DFT results

The band of the antisymmetric Hf-O stretch of OH bonded to Hf (mixed with the motion of the slab's own bonds; one mode per cell) at the reacting site before the step O-H* + O-Hf(OH)3* → (O)2Hf(OH)2* + H2O (earlier: HfCl4 binds at O-H and loses Cl as HCl, then H2O replaces the grafted group's Cl with OH, releasing HCl (three times)) on a-SiO2 with 4.1 surface OH sites per nm² (1.5 nm² cell) was studied in rev-vdW-DF2 (remark: one small patch, and a learned potential made the glass), where its mean internuclear distance r of the bonds taking part in the stretch equals 1.937 angstrom.